Calculated properties

HSE predicts that tetragonal (P42/nmc) ZrO2 co-doped with Gd on 3.12% and Sc on 3.12% of the cation sites, with compensating vacancies on 1.56% of the O sites (stress-free, Zr30GdScO63 SQS supercell, one configuration) (remark: not checked against measurements; 4f levels left out) has a calculated E_gap (counting any defect levels) of 5.62 eV.
HSE06 on r²SCAN+rVV10 geometries predicts that the anatase polymorph of TiO2 with 1 Bi and 1 Ta incorporated substitutionally at Ti sites for every 8 formula units (relaxed to zero stress, lowest-energy configuration sampled, SG P1) (remark: not checked against measurements) has a calculated E_gap of 2.81 eV.
r²SCAN gives zinc blende GaN co-doped with 25% Zn and 25% Ti on the cation sites (stress-free, Ga24Zn12Ti12N48 SQS supercell, one configuration) (remark: the same calculation in HSE06 missed its lab check) a calculated E_gap (counting any defect levels) of 1.32 eV.
DFT-LDA gives Al-doped rutile TiO2 with 1 Al replacing Ti and 1 interstitial H per 8 formula units (lowest-energy configuration found, (110) film under -2% biaxial strain, space group P1) (remark: not checked against measurements) a calculated E_gap of 2.29 eV.
DFT-LDA predicts that a (001) superlattice of perovskite SrTiO3 and LaAlO3 (3 and 1 cation planes in turn, stress-free, space group P4bm) (remark: not checked against measurements) has a calculated E_gap of 1.94 eV.
GGA-PBEsol predicts that polar orthorhombic (Pca2_1) Hf0.5Zr0.5O2, Al on 6.25% of cation sites, Ce on 3.12% of cation sites, compensating O vacancies on 1.56% of O sites (stress-free, Zr15Hf14Al2CeO63 SQS supercell, one configuration) (remark: not checked against measurements) has a calculated E_gap (counting any defect levels) of 1.75 eV.
HSE06 on r²SCAN+rVV10 geometries predicts that monoclinic Hf0.5Zr0.5O2, space group P21/c, doped with barium (3.12% of cation sites) and containing 1.56% compensating oxygen vacancies (on a (001) polar-phase template at +1% epitaxial strain, in its own energetically favored orientation, one Zr16Hf15BaO63 quasirandom configuration) (remark: not checked against measurements) has a calculated E_gap (counting any defect levels) of 5.38 eV.
HSE06 on r²SCAN+rVV10 geometries predicts that rock salt-type AlN:Mg,V (16.7% Mg, 8.33% V, relative to all cations) (stress-free, Al36Mg8V4N48 SQS supercell, one configuration) (remark: this method missed its lab check) has a calculated E_gap (counting any defect levels) of 1.50 eV.
HSE06 on r²SCAN+rVV10 geometries gives polar orthorhombic (Pca21) Hf0.5Zr0.5O2 with Ge on 3.12% of the cation sites (fully relaxed, one Zr16Hf15GeO64 SQS, lowest unconstrained polarization switching pathway found for 32 f.u.) a calculated E_gap (at the transition state) of 5.90 eV.
r²SCAN+rVV10 predicts that the 180° domain wall on (10-10) in wurtzite AgI (the zigzag inversion boundary IDB*) (remark: not checked against measurements; small changes of the gap are unreliable) has a calculated E_gap (of a single domain, on the supercell's k-mesh) of 1.79 eV, a calculated E_gap (with the walls, on the supercell's k-mesh) of 1.71 eV, a valence band edge relative to the single-domain value of -0.05 eV and a conduction band offset relative to a single domain of -0.13 eV.
HSE06 on r²SCAN+rVV10 geometries gives wurtzite AlN with Sc on 33.3% of the cation sites ((0001) film at -3% biaxial strain, one quasi-random Al32Sc16N48 cell) (remark: this method missed its lab check) a calculated E_gap (counting any defect levels) of 4.86 eV.
HSE06 on r²SCAN+rVV10 geometries gives tetragonal (P42/nmc) Hf0.5Zr0.5O2 with Al on 6.25% of the cation sites, compensating vacancies on 1.56% of the O sites and uncompensated vacancies on 1.56% of the O sites (stress-free, one quasi-random Hf15Zr15Al2O62 cell) (remark: not checked against measurements) a calculated E_gap (counting any defect levels) of 2.22 eV.
HSE06 on r²SCAN+rVV10 geometries gives wurtzite GaN with 29.2% Sc on the cation sublattice (stress-free, Ga34Sc14N48 SQS supercell, one configuration) (remark: this method missed its lab check) a calculated E_gap (counting any defect levels) of 3.74 eV.
HSE gives wurtzite AlN with 25% Sb on the cation sublattice (stress-free, Al36Sb12N48 SQS supercell, one configuration) (remark: this method missed its lab check) a calculated E_gap (counting any defect levels) of 1.59 eV.
rev-vdW-DF2 gives a 5-layer stack of BN in Ab Ca Ab Ca Ab stacking (site letters run upward through the stack, cations lowercase and anions uppercase) (remark: not checked against measurements) a calculated E_gap of 4.34 eV.
r²SCAN predicts that antipolar Pbca-ZrO2 with 6.25% of the host cations replaced by aluminum and 1.56% of the oxygen sites left vacant to compensate (on a (001) polar-phase template at -2% epitaxial strain, in its own energetically favored orientation, one Zr30Al2O63 quasirandom configuration) (remark: not checked against measurements) has a calculated E_gap (counting any defect levels) of 4.12 eV.